Computed values

[r2SCAN on PBEsol geometries] Au in Fm-3m, W on Au's site at the 1/2⟨110⟩ edge dislocation, Burgers vector 1/2⟨110⟩, line along ⟨112⟩, glide plane (111), one defect per 10.0 Å of line (remark: this method missed its lab check in other metals; only the best place tried, as it's hardly bound or is repelled): defect–dislocation binding energy, positive for attraction = 0.01 eV
[transition-state theory on r2SCAN+rVV10] bare Co(0001), reaction NMe2* → MeN=CH2* + H* (ligand's decomposition on a metal; following HNMe2 → NMe2* + H), 0.84 nm² cell: log10 of the rate constant in s⁻¹ at 100 °C = 5.6, log10 of the rate constant in s⁻¹ at 200 °C = 7.2, log10 of the rate constant in s⁻¹ at 300 °C = 8.2, log10 of the rate constant in s⁻¹ at 400 °C = 9.0
[DD-r2SCAN] quartz (silica) in #154, B(Si)–Ge(Si) center, net spin moment: 1 μB for charge -2, 0 μB for charge -3, metastable defect configuration for charge -3 (remark: one charge is never the lowest (negative U); the pair isn't bound at some charges; an unsure charge correction; such values missed their lab check): vertical absorption energy for exciting an electron from the defect at charge -3 to the conduction band = 3.77 eV, vertical emission energy for radiative capture of a hole by the defect in charge state -3 = 6.81 eV
[TASK on r2SCAN+rVV10 geometries] shorted capacitor of polar (Pca21) Hf0.5Zr0.5O2 (001) on Ti-ended TiN(111) and under Ta-ended TaN(111), 8 cation planes thick, ordered alloy, rock-salt TiN and rock-salt TaN strained to fit the film, abrupt single-domain model, polarization counted from cubic fluorite, at the top electrode (remark: the same calculation in r2SCAN+rVV10 missed its lab check; an electrode reconstructed; includes any change in the interface's bonding): ΔΦ_B for electrons (P away from electrode − P toward electrode) = -0.89 eV
[r2SCAN+rVV10] CuCl2(001), top Cu atom (originally bonded to 4 Cl) carrying 1 dmpe (dmpe = 1,2-bis(dimethylphosphino)ethane), 1.67 nm² cell (remark: a lower magnetic state may exist; a state may be metastable): QTAIM charge of the Cu atom = 0.71 e, summed ligand Bader charge = 0.75 e, outward displacement Δz of the copper atom = 2.52 Å, d_min(Cu–surface) = 2.34 Å, number of surface bonds retained by the Cu atom = 3
[r2SCAN+rVV10] zinc-blende ZnS(110) with one H₂S per top-layer Zn, one in three split into SH and H, with adsorbed O₂, coverage 0.82 per nm², reacted: split into OH2 (with H2 from the surface, on Zn) and O (on S), 1 O-O bond opened (remark: not checked against measurements; other products may be lower): reaction energy for chemisorption from the gas, with reaction at the surface (negative = exothermic) = -2.88 eV
[LAK on r2SCAN geometries] amorphous Ga-Zn oxide (Ga:Zn = 5:1), O atom (bonded to 3 Ga at 1.89 to 1.92 Å) (the higher in coupling of 2 such), defect-free, quenched sample 5 (remark: such values missed their lab check; a learned potential made the glass): oxygen-17 quadrupolar coupling C_Q = 5.78 MHz
[DD-PBE0 on HSE06 geometries] GaN (gallium nitride), Al(Ga)–Mn(Ga) center, charge -1, spin 5/2, about C1 symmetry, nucleus: Ga with 4 N at 1.90 to 1.96 Å, 3.2 Å from the atom with the most spin, mean of 2 alike: ⁶⁹Ga quadrupolar coupling constant C_Q = -12.7 MHz, N↑ − N↓ in the atom's Voronoi cell = 0.011 electrons